When the F-decorated V_O near the interface between amorphous Al2O3 and the (-201) face of β-Ga2O3 (depth in a-Al2O3 = 1.0 Å, relative to interface 2) is calculated with hybrid DFT (HSE06) (remark: one site in one model; a lower structure may be missing; not checked against measurements), the binding energy (positive if bound) relative to interstitial F 5.2 Å into the amorphous Al2O3 (Fermi level at the VBM of β-Ga2O3) is 2.82 eV, the binding energy (positive if bound) relative to interstitial F 5.2 Å into the amorphous Al2O3 (Fermi level at mid-gap of β-Ga2O3) is 2.82 eV and the binding energy (positive if bound) relative to interstitial F 5.2 Å into the amorphous Al2O3 (Fermi level at the CBM of β-Ga2O3) is 2.82 eV.